DFT results

rhombohedral Al4Ti3O12 [R-3, #148]; MACE-MPA-0 (machine-learned potential); compression modulus 222 GPa
tetragonal Ta2Rh3 [I4/mmm, #139]; TM; average DOS within approximately ±0.2 eV of the Fermi level 0.638 states/eV per atom
monoclinic CoSCl [C2/m, #12]; r2SCAN+rVV10; ΔH_f -0.8 eV per atom
Ba2CdN2 [I4/mmm]; r2SCAN (remark: doubtful); average electron effective mass 0.77 m_e
CaSiF6 [R-3]; PBEsol; volume 14 Å³ per atom
CrCo12Sn3 [P4/mmm]; PBEsol (remark: doubtful); net spin moment 0.6 Bohr magnetons per atom
orthorhombic Cd4OS3 [Pmn21, #31]; LAK (remark: doubtful: it includes the strain energy of another functional's geometry); ΔH_f -1.0 eV per atom
orthorhombic C10H4F2O2S [Pnma, #62], at p = 3 GPa; r2SCAN+D3(BJ); average electron effective mass 2.10 m_e